Calculated properties

With HSE06-D3(BJ)//r2SCAN+rVV10, we obtain for the etch step (*N)3Si(NH2) + HF(g) + HF(g) → (*N)2SiF(NH2) + *NH + HF(g) (HF breaking the Si-N back bond, with a second HF as the proton's relay) on β-Si3N4(10-10) with 4.5 NH2 and 4.5 NH per nm² (1.32 nm² cell) a computed energy gap Eg of the thin slab with its surface states prior to the reaction of 4.67 eV, a position of the slab's highest filled level prior to reaction, with the vacuum level set to zero of -5.52 eV, an energy of the lowest unoccupied state of the initial slab, referenced to vacuum of -0.85 eV, a computed Eg (thin slab with surface states, after the step, any gaseous product desorbed) of 4.69 eV, a top of the slab's occupied states relative to vacuum at the end of the step, with any evolved gas removed of -5.52 eV and a lowest unoccupied eigenvalue of the reacted slab, referenced to the vacuum level, with no gas-phase products present of -0.83 eV.